Calculated properties

Compound & Symmetry & System & Functional & EA [eV] \\
\hline
LuVO$_4$ & - & (001)-oriented slab, ~8 Å thick, indexed on the ordered crystal's axes & r2SCAN meta-GGA & 4.86 \\
CuNbO$_3$ & P$\bar{1}$, No. 2 & (0 1 0)-oriented surface, 13.5 Å slab & r2SCAN meta-GGA & 4.03 \\
GaSe & - & 2D form & DFT (PBEsol) & 3.80 \\
FeSbSe & P2$_1$/c, No. 14 & (0 1 0)-oriented surface, 12.1 Å slab & WC & 4.43 \\
Ga2NP & Pmc21 & (110) surface, 6.1 Å film & r2SCAN meta-GGA & 3.59 \\
CsClF2 & C2/m & (010) surface, 12.1 Å film & HISS+SOC & 1.75 \\
CsRhSe2 & P-3m1 & (11-20) surface, 7.7 Å film & r2SCAN+D3(BJ)-ATM & 2.57 \\
SrAg$_2$SeTe & P3m1, No. 156 & (11$\bar{2}$0)-oriented surface, 9.0 Å slab & revTPSS & 3.28 \\
zinc-blende LiCl & - & (1 1 0)-oriented surface, 3.8 Å slab & LAK & 1.64 \\
LiTiSi2O6 & C2/c & (001) surface, 5.0 Å film & r2SCAN meta-GGA & 4.49 \\
MgAs$_2$ & - & (001)-oriented slab, approximately 8 Å thick, with P on the outermost As sites & DFT (PBEsol) & 3.67 \\
rhombohedral CrCl$_3$ & - & 2D form, 1-layer-thick film & HSE06 hybrid DFT & 4.46 \\